Computed values

r2SCAN+D4 gives GeNb2Te4 in P21/c an energy cost of exfoliation per unit area (ΔE_exf) of 16.2 meV Å⁻² and an exfoliation energy without dispersion correction of 4.34 meV Å⁻².
r2SCAN+rVV10 predicts that Hg2NpO4 in P-1 has an energy cost of exfoliation per unit area (ΔE_exf) of 37.82 meV Å⁻².
r2SCAN+rVV10 gives 1T''-NbTe2 an energy cost of exfoliation per unit area (ΔE_exf) of 28.78 meV Å⁻².
r2SCAN+D4 gives CuPt2Te6 in P-31m an energy cost of exfoliation per unit area (ΔE_exf) of 40.6 meV Å⁻² and an exfoliation energy without dispersion correction of 23.47 meV Å⁻².
r2SCAN+D4 predicts that Nb2Te in P4/nmm has an energy cost of exfoliation per unit area (ΔE_exf) of 24.4 meV Å⁻² and an exfoliation energy without dispersion correction of 9.05 meV Å⁻².
r2SCAN+rVV10 gives Eu2PBr2 in P-3m1 an energy cost of exfoliation per unit area (ΔE_exf) of 12.4 meV Å⁻² and an exfoliation energy without dispersion correction of 2.03 meV Å⁻².
r2SCAN+rVV10 gives CrGeS3 in R-3 an energy cost of exfoliation per unit area (ΔE_exf) of 20.4 meV Å⁻² and an exfoliation energy without dispersion correction of 4.65 meV Å⁻².
r2SCAN+U+rVV10 gives MnMoTeO6 in P21212 an energy cost of exfoliation per unit area (ΔE_exf) of 33.9 meV Å⁻².
r2SCAN+rVV10 predicts that Ta2MoSeS5 in Cm has an energy cost of exfoliation per unit area (ΔE_exf) of 23.5 meV Å⁻² and an exfoliation energy without dispersion correction of 4.8 meV Å⁻².
r2SCAN+U+rVV10 predicts that NiCo3O8 in R-3m has an energy cost of exfoliation per unit area (ΔE_exf) of 22.5 meV Å⁻².
r2SCAN+rVV10 predicts that NiSe in R-3m has an energy cost of exfoliation per unit area (ΔE_exf) of 40.0 meV Å⁻² and an exfoliation energy without dispersion correction of 18.12 meV Å⁻².
r2SCAN+rVV10 predicts that MgSb2Te4 in R-3m has an energy cost of exfoliation per unit area (ΔE_exf) of 19.2 meV Å⁻².
r2SCAN+rVV10 gives NbWSeS3 in Pm an energy cost of exfoliation per unit area (ΔE_exf) of 24.72 meV Å⁻².
r2SCAN+U gives MnSnI4 in C2/m an energy cost of exfoliation per unit area (ΔE_exf) of 2.7 meV Å⁻².
r2SCAN+rVV10 predicts that YIn2S4 in R-3m has an energy cost of exfoliation per unit area (ΔE_exf) of 17.1 meV Å⁻² and an exfoliation energy without dispersion correction of 4.68 meV Å⁻².
rev-vdW-DF2 gives SbS2 in C2/m an energy cost of exfoliation per unit area (ΔE_exf) of 24.2 meV Å⁻².
rev-vdW-DF2 predicts that TaS2 in P-6m2 has an energy cost of exfoliation per unit area (ΔE_exf) of 24.32 meV Å⁻².
r2SCAN+D4 predicts that WTe2 in Pmn21 has an energy cost of exfoliation per unit area (ΔE_exf) of 18.6 meV Å⁻² and an exfoliation energy without dispersion correction of 3.94 meV Å⁻².
r2SCAN+rVV10 gives NbPdTe2 in P21/c an energy cost of exfoliation per unit area (ΔE_exf) of 24.8 meV Å⁻².
r2SCAN+rVV10 gives MnTa2Te6 in C2/m an energy cost of exfoliation per unit area (ΔE_exf) of 24.33 meV Å⁻².